DFT results

At the DFT (r2SCAN) level, the I2 stacking fault on (0001) in ZnO (P63mc) (under 3% tensile strain along the plane's normal, counting the work against that constant stress) (remark: not checked against measurements) shows a fault energy per unit area of 54.1 mJ/m².
According to r2SCAN-D4//ωB97X-D3(BJ), the gas-phase dissociation TiCp → Ti + Cp (remark: not checked against measurements; a ground state's spin is unsure) has a BDE(0 K) of 4.07 eV.
At the HSE06 ΔSCF on r2SCAN+rVV10 geometries level, a surface O atom (bonded to Si, and to Al of the adsorbate; 0.1 Å below the adsorbate-free surface's top heavy atom) beside reacted AlEt3 (split into C4H10Al (on O) and C2H5 (on Si)) on amorphous SiO2 with 4.1 OH per nm² (coverage 0.69 per nm²) (remark: its lab check passed, but had no case like this; one small patch, and a learned potential made the glass; the surface is metastable, as it has a lower form; other products may be lower) shows a binding energy Eb of the oxygen 1s level with respect to the vacuum level of the surface without adsorbates (calibrated to one measured line) of 537.05 eV and an O 1s binding energy shift relative to the substrate peak of -1.12 eV.
At the HSE06 on r2SCAN geometries level, an O atom (bonded to 3 Ga; 3.56 Å from the defect) (the higher in coupling of 2 such) at an O vacancy holding two H (charge 0; as two H on metals; the missing O was bonded to 3 Ga; nearest metals Ga at 1.8 Å, Ga at 1.8 Å, Ga at 2.5 Å, Ga at 3.1 Å and Ga at 3.5 Å) in amorphous Ga2O3 (remark: such values missed their lab check; a learned potential made the glass) shows a ¹⁷O quadrupolar coupling constant C_Q of 6.14 MHz.
At the BEEF-vdW on rescaled rev-vdW-DF2 geometries level, S substituting for one Si atom at a depth of 3.0 Å in Co/Si-terminated CoSi(100) (remark: the same calculation in rev-vdW-DF2 missed its lab check on pure metals) shows a solute segregation energy (zero at the corresponding site 4.4 Å deep, negative where this site is more stable) of -0.19 eV.
According to DFT (r2SCAN), an extra Ir atom in hydrogenated amorphous silicon nitride (SiN:H) with 20% H (charge 0, mean over cells) (remark: not checked against measurements; the glass is a bond-switching model; may be too low, as a lower state was found) has a migration energy barrier to a distance of 10 Å, referenced to the lowest site of 3.54 eV.
According to PBE0-D3(BJ), gaseous TaO(OEt)3 has a μ of 0.89 D, an E_HOMO of -8.01 eV, a theoretical frontier orbital energy gap of 7.76 eV, a zero point energy of 562.1 kJ mol⁻¹, a standard molar entropy S°_m(298 K) of 551 J/(mol K) and an ω of the strongest IR band (harmonic) of 1157 cm-1.
At the transition-state theory on HSE06-D3(BJ)//r2SCAN+rVV10 level, bis(2,4-dimethylpentadienyl)ruthenium adsorbed on a full inhibitor layer of acetic acid (bound by AcOH + NH2* → C2H3O2* + NH3; 4.3 per nm²) on a-Si₃N₄ with 4.3 NH₂/nm² and 4.3 NH/nm² (in-plane cell area 1.16 nm², pressure of the gas 10 Pa) (remark: not checked against measurements; one patch of a glass that a learned potential made; the slab has a lower form; with estimated vibrations) shows a log10 of the equilibrium site occupancy (fraction of sites) by the intact molecule at 250 °C, neglecting reactions of -8.5.
According to DD-RSH-CAM, Ti on B's site in h-BN (P63/mmc) has a nearest-neighbor Ti-N distance (charge state -2) of 1.95 Å and an off-center displacement of Ti (charge state -2) of 1.10 Å.
At the rev-vdW-DF2 level, the band of the antisymmetric Pt-O stretch of O bonded to three Pt (8 modes per cell) on Pt(111), with a quarter layer of O in fcc hollows (2×2) (1.1 nm² cell) (remark: not checked against measurements) shows an absolute IR intensity A per cell (E-field perpendicular to the surface) of 0.0 km/mol.
At the r2SCAN-D4//ωB97X-D3(BJ) level, the gas-phase ion-pair formation e⁻ + AlBr3(py) → AlBr3⁻ + pyridine⁺ + e⁻ (py: pyridine) (remark: not checked against measurements) shows a thermodynamic energy threshold E_thr at 0 K of 8.88 eV.
At the HSE06 + transition-state theory with r2SCAN prefactors level, oxygen vacancy in amorphous InGaZnO₄ (model 8 (168 atoms/cell)) (remark: a learned potential made the glass; not checked against measurements; corrected for the glass's own relaxation; a lower path may be missing) shows a trap-limited defect diffusivity at 100 °C as log10(D in cm²/s), EF at the CBM, trapping in charge state 0 of -20.2, a trap-limited defect diffusivity at 200 °C as log10(D in cm²/s), EF at the CBM, trapping in charge state 0 of -16.2, a trap-limited defect diffusivity at 300 °C as log10(D in cm²/s), EF at the CBM, trapping in charge state 0 of -13.6 and a trap-limited defect diffusivity at 400 °C as log10(D in cm²/s), EF at the CBM, trapping in charge state 0 of -11.8.
According to vdW-DF2, H₂S adsorbed on the clean Re(0001) surface (coverage 0.95 per nm², reacted: split into S (on Re) and 2 × H (on Re), 2 S-H bonds opened) (remark: the same calculation in r2SCAN+rVV10 missed its lab check; other products may be lower) has a reactive adsorption energy from the gas (negative if exothermic) of -2.96 eV.
According to ωB97X-D3(BJ), the gas-phase oxidative addition Rh(C2H4)2(acac) + H2 → RhH2(C2H4)2(acac) (acac: acetylacetonate) has a Rh Hirshfeld charge (first reactant) of 0.36 e, a H-H bond length (reacting bond, second reactant) of 0.76 Å and a MBO of the reacting H–H bond in reactant 2 of 1.00.
According to PBE0-D3(BJ)/SMD//B3LYP-D4, the aqueous cleavage of the Si-Cl bond of Si(SiH3)3-Cl (a cluster model of silicon after a halogen's etch) by HO2⁻ (keeping its O-O bond) (3 added explicit waters, c(etchant) = 1 mol/L, along the associative path) (remark: this method missed its lab check; no saddle was found, so a constrained structure stands in for it; in ωB97M-V/SMD it lies below a neighboring minimum, so is no barrier from that side) has a G(TS1) − G(separated reactants) for Si–O formation at 25 °C of 29.6 kJ mol⁻¹.
At the RPBE//rev-vdW-DF2 level, cleavage of iodine from surface-bound SiI₂N(CH₃)₂, with SiIN(CH₃)₂ and I both staying adsorbed, on tetragonal WSi₂(112) terminated by silicon (remark: not checked against measurements) shows a reaction energy relative to isolated adsorbed species, without coadsorbate interactions of -0.50 eV.
At the optB88-vdW//r2SCAN+rVV10 level, tetrakis(tert-butoxo)hafnium adsorbed on a full inhibitor layer of butanethiol (bound by BuSH → C4H9S* + ½ H2; 6.1 per nm²) on clean (111) surface of copper (simulation cell cross-section 1.48 nm²) (remark: not checked against measurements) shows a molecular adsorption energy (negative if bound) of -0.90 eV.
According to rev-vdW-DF2//r2SCAN+rVV10, BuOH adsorbed on hydroxylated monoclinic ZrO2(-111), with 4.5 bridging OH per nm² (adsorbed without dissociation, 0.75/nm²) (remark: not checked against measurements; a bond of the surface opens) has an adsorption energy, defined as E(adsorbate/surface) − E(surface) − E(free adsorbate) of -1.34 eV.
At the rev-vdW-DF2 level, the reaction TiBr4(g) + Si2Cl6(g) + 5 H2(g) → TiSi2(s) + 4 HBr(g) + 6 HCl(g) (remark: this method missed its lab check, putting depositions too far uphill) shows a ZPE-uncorrected reaction energy (electronic energies only) of 7.55 eV, a reaction free energy ΔG(T = 200 °C, pi = 1 bar for each gas) of 5.35 eV, a reaction free energy ΔG(T = 300 °C, pi = 1 bar for each gas) of 4.90 eV and a reaction free energy ΔG(T = 400 °C, pi = 1 bar for each gas) of 4.47 eV.
According to DFT-PBEsol, Ru migration by the vacancy mechanism in W (Im-3m) (path: the lowest for long-range travel, on W's site, paired with a vacancy of W) (remark: this method missed its lab check) has a migration volume ΔVm = ∂Em/∂P of 0.3 Å^3, a dE_m/dε for in-plane biaxial strain, (110) plane (ε > 0 in tension, min. over orientations) of -82 meV/%, a rate of change of the diffusion barrier with equibiaxial tensile strain in the (110) plane, highest value over orientations of 42 meV/%, a lowest (signed) strain coefficient of the migration energy among orientations, under uniaxial tension along [100] of -21 meV/% and a (∂Em/∂ε)_max over orientations, uniaxial stress along [100], tension positive of 7 meV/%.
At the LAK on r2SCAN geometries level, an O atom (of a hydroxyl; neighbours Ga at 1.93 Å (which has 4 O), Zn at 2.06 Å (4 O), Zn at 2.23 Å (5 O); H at 0.995 Å; 0.99 Å from the defect) at an O vacancy holding two H (charge +2; as one H on metal and a hydroxyl; the missing O was bonded to 1 In, 1 Ga and 2 Zn; nearest metals In at 2.0 Å, Zn at 2.2 Å, Zn at 2.4 Å, Ga at 2.6 Å and Zn at 3.5 Å) in amorphous mixed oxide of indium, gallium and zinc in the atomic proportions 1:1:2 (remark: such values missed their lab check; a learned potential made the glass; includes a lasting rearrangement of the glass) shows a ¹⁷O quadrupolar coupling constant C_Q of -5.10 MHz and a quadrupolar asymmetry parameter ηQ of 0.45.
At the r2SCAN-D4//ωB97X-D3(BJ) level, the reaction ReO₂F₂(g) + e⁻ → ReO₂F(g) + F⁻(g) (remark: not checked against measurements) shows a thermodynamic energy threshold E_thr at 0 K of 1.24 eV.
According to DFT (r2SCAN), H bound to the Nb vacancy in trigonal N1 Nb2 (P3̄1m, trigonal) (remark: not checked against measurements) has a log10 of the vacancy-to-host-atom ratio at which half of the hydrogen is trapped at 100 °C of -5.7, a log10 of the vacancy-to-host-atom ratio at which half of the hydrogen is trapped at 400 °C of -3.3 and a log10 of the vacancy-to-host-atom ratio at which half of the hydrogen is trapped at 800 °C of -2.2.
At the r2SCAN-D4//PBE0-D3(BJ) level, the gas-phase reaction Ge(NMe2)(OiPr)3 → Ge(OiPr)3 + NMe2 (remark: not checked against measurements) shows an enthalpy of bond dissociation at 298 K of 283.3 kJ mol⁻¹.
At the a collision-limit estimate on PBE0-D3(BJ) level, the gas-phase reaction TeH(nPr) → TeH + nPr (remark: not checked against measurements; spin-orbit coupling is treated only roughly) shows an upper-bound log10 k(p→∞) at 200 °C, with k in s⁻¹ of -5.3, an upper-bound log10 k(p→∞) at 300 °C, with k in s⁻¹ of -1.2 and an upper-bound log10 k(p→∞) at 400 °C, with k in s⁻¹ of 1.6.
At the HSE06-D3//r2SCAN+rVV10 level, SiCl₂ adsorbed on the hydroxylated (0001) surface of α-Al₂O₃, with 15.3 bridging OH groups per nm² (adsorbed without dissociation, 0.73/nm²) (remark: not checked against measurements) shows an adsorption energy, defined as E(adsorbate/surface) − E(surface) − E(free adsorbate) of -1.84 eV.
According to r2SCAN+rVV10, tetrakis(dimethylamido)titanium adsorbed on a full inhibitor layer of butanethiol (bound by BuSH + OH* → C4H9S* + H2O; 2.7 per nm²) on OH-terminated amorphous TiO₂ (4.1 OH nm⁻²) (simulation cell cross-section 1.46 nm²) (remark: one patch of a glass that a learned potential made) has a minimum Ti(molecule)–S(inhibitor) distance of 2.68 Å, a closest approach of the molecule's N to any surface Ti atom of 2.14 Å, an elevation of the precursor's Ti above the highest non-hydrogen atom of the undisturbed layer of -1.1 Å and a net molecular charge in the adsorbed state (Bader partitioning) of 0.14 e.
According to hybrid DFT (HSE06), O vacancy with added H near the amorphous SiO₂/amorphous InGaZnO₄ interface (depth in a-InGaZnO₄ = 1.3 Å, relative to interface 1) (remark: one site in one model; the passivant doesn't stay bonded at the defect) has a total spin magnetisation in charge state +1 of 0.00 μ_B, a closest-neighbor bond length of the H atom, to O, charge state +1 of 0.994 Å and an IAO charge on the hydrogen atom (q = +1) of 0.37 e.
According to harmonic transition-state theory on rev-vdW-DF2, Ta(NH₂)F₂(a) + H(a) → Ta(NH₂)F(a) + HF(a) on an ε-TaN(101̄1) slab terminated by N atoms (remark: this method missed its lab check on barriers; freeing the products takes more than this barrier; a reactant or product has no intact minimum) has a log10 k_fwd (s⁻¹ per site, unit coverages) at 200 °C of -15.6, a log10 k_fwd (s⁻¹ per site, unit coverages) at 300 °C of -10.5 and a log10 k_fwd (s⁻¹ per site, unit coverages) at 400 °C of -6.9.
According to ωB97M-V//ωB97X-D3(BJ), the gas-phase dissociation Mo(CO)4(PF3)⁺ → Mo(CO)4 + PF3⁺ (remark: not checked against measurements; far from the other functionals) has a dissociation energy (T = 0 K) of 4.94 eV.
According to r2SCAN+rVV10, Si in place of Hf paired with a vacancy of O at the 180° domain wall on (010) in polar orthorhombic (Pca21) Hf0.5Zr0.5O2 (with the tetragonal pattern reversed and the polar layers in register, which is locally Pbca, cations ordered in planes that alternate along c, charge 0, defect at (0, 0, 0) and (0.25, -0.25, -0.25) of the non-polar parent's cell, 3-fold O site, one defect per 53 Å² of wall) (remark: not checked against measurements; the defect partly reverses its neighbours) has an Eb to the domain wall (positive if attractive) of -0.075 eV and an absolute domain-to-domain energy difference of the defect of 0.071 eV.
At the DFT-PBEsol level, interstitial H in a stack of monoclinic ZrO₂(010) sandwiched between TiN(001) electrodes (electrode side of interface 2, 3.6 Å from the interface, 9.2×10¹³ /cm²) (remark: one site in one model) shows a net atomic charge of H from Bader analysis of 0.23 e.